Calculated properties

At the DFT (PBEsol) level, asymmetric coincidence boundary in fcc Cu (Σ27, 35.4°, (1 -4 1)∥(-11 -4 5)) with an O interstitial (site ranked 48 of 91 from the most stable by a learned potential, 1.23 solute atoms per nm²) (remark: not checked against measurements) shows a segregation energy, E_seg = E(segregated) − E(most stable site in bulk Cu) of -0.79 eV.